Calculated properties

Within r2SCAN, a Ga atom (bonded to 5 O at 1.87 to 2.25 Å) in amorphous In-Ga oxide (In:Ga = 2:1) (defect-free, quenched sample 3) (remark: such values missed their lab check; a learned potential made the glass) is found to have a ⁷¹Ga quadrupole coupling C_Q (eQV_zz/h) of 15.4 MHz and an EFG asymmetry parameter η of 0.47. Within LAK on r2SCAN geometries, a Ga atom (bonded to 4 O; 3.65 Å from the defect) at an O vacancy holding two H (charge 0; as two H on metals; the missing O was bonded to 2 Ga and 2 Zn; nearest metals Ga at 2.2 Å, Ga at 2.4 Å, Zn at 2.5 Å, Zn at 2.6 Å and Ga at 3.6 Å) in amorphous gallium zinc oxide with an atomic Ga:Zn ratio of 2:1 (remark: such values missed their lab check; a learned potential made the glass) is found to have a ⁷¹Ga quadrupole coupling C_Q (eQV_zz/h) of -15.1 MHz.